La2CoCuC (P4/mmm, no. 123) | SOGGA11 | density of states within about 0.4 eV of the Fermi level: 0.609 states/eV per atom
NbRuCoNi (Pmmm), neutral Co vacancy, 32-atom cell | GGA-PBEsol | density of states within about 0.4 eV of the Fermi level: 0.934 states/eV per atom | spin polarisation near the Fermi level: -8.09 % | net spin moment of the cell: 4.951 μB | largest spin moment on one atom: 0.670 μB
FePtMn3Ni3 (Pm, no. 6) | r²SCAN (remark: doubtful: the cells may differ in a second way, such as a distortion that only some of them made, so their differences needn't come from the stated change) | density of states within about 0.4 eV of the Fermi level: 0.748 states/eV per atom | spin polarisation near the Fermi level: -42.54 % | largest spin moment on one atom: 3.563 μB
SrMg2In9 (P4/mmm, no. 123), neutral C interstitial (C_i), 24-atom simulation cell | GGA-PBEsol | density of states within about 0.4 eV of the Fermi level: 0.421 states/eV per atom